Calculated properties

1. Nb8Rh in #139: TM density of states N(E) averaged over approximately EF ± 0.2 eV 0.886 states/eV per atom
2. Mn3Sn2, film with its surfaces parallel to the (10-11) planes, ~9 Å thick, outermost Sn replaced by Si: PBEsol (remark: doubtful) density of states N(E) averaged over approximately EF ± 0.2 eV 0.910 states/eV per atom, spin polarization P close to the Fermi level -9.65 %, maximum local spin moment 2.718 μ_B
3. FeGe2MnY, film with its surfaces parallel to the (100) planes, ~8 Å thick: PBEsol density of states N(E) averaged over approximately EF ± 0.2 eV 0.809 states/eV per atom, spin polarization P close to the Fermi level -32.43 %, maximum local spin moment 2.816 μ_B
4. Fe5Mn2(100) slab in #2, d_slab = 8.7 Å: HSE12s density of states N(E) averaged over approximately EF ± 0.2 eV 0.282 states/eV per atom, spin polarization P close to the Fermi level 5.22 %, maximum local spin moment 4.394 μ_B
5. Ba2PdSr(010) slab in #71, d_slab = 6.1 Å: PBEsol density of states N(E) averaged over approximately EF ± 0.2 eV 1.060 states/eV per atom
6. Hf2Zn(100) slab in #139, d_slab = 6.4 Å: r²SCAN+SOC density of states N(E) averaged over approximately EF ± 0.2 eV 1.270 states/eV per atom
7. Bi3La(100) slab in #139, d_slab = 9.4 Å: r²SCAN density of states N(E) averaged over approximately EF ± 0.2 eV 0.561 states/eV per atom
8. Ru4ScZr3(10-10) slab in #166, d_slab = 3.9 Å: PBEsol density of states N(E) averaged over approximately EF ± 0.2 eV 1.050 states/eV per atom
9. MgSnZr, film with its surfaces parallel to the (001) planes, roughly 8 angstroms thick, using the ordered phase's crystallographic axes, outermost tin atoms replaced by silicon: PBEsol (remark: doubtful) density of states N(E) averaged over approximately EF ± 0.2 eV 1.232 states/eV per atom
10. Al2La2Pd(001) slab in #12, d_slab = 9.2 Å: r²SCAN+SOC density of states N(E) averaged over approximately EF ± 0.2 eV 0.972 states/eV per atom
11. AlCo3Sc2, film with its surfaces parallel to the (10-10) planes, roughly 9 angstroms thick, using the ordered phase's crystallographic axes, outermost cobalt atoms replaced by nickel: HSE06 density of states N(E) averaged over approximately EF ± 0.2 eV 0.420 states/eV per atom, spin polarization P close to the Fermi level 27.85 %, maximum local spin moment 1.815 μ_B
12. AgTi4Zn, film with its surfaces parallel to the (110) planes, ~8 Å thick, outermost Ag replaced by Cu: HSEsol density of states N(E) averaged over approximately EF ± 0.2 eV 0.435 states/eV per atom, spin polarization P close to the Fermi level 20.96 %, maximum local spin moment 1.165 μ_B
13. Ag5Cu in #164: LDA density of states N(E) averaged over approximately EF ± 0.2 eV 0.272 states/eV per atom
14. Au3Sb2 in R-3m: PBEsol density of states N(E) averaged over approximately EF ± 0.2 eV 0.422 states/eV per atom
15. Au4PtSc5(101) slab in #123, d_slab = 9.9 Å: PBEsol density of states N(E) averaged over approximately EF ± 0.2 eV 0.781 states/eV per atom
16. GeIrLaN, film with its surfaces parallel to the (100) planes, roughly 10 angstroms thick, using the ordered phase's crystallographic axes, outermost iridium atoms replaced by palladium: HSE06 density of states N(E) averaged over approximately EF ± 0.2 eV 0.282 states/eV per atom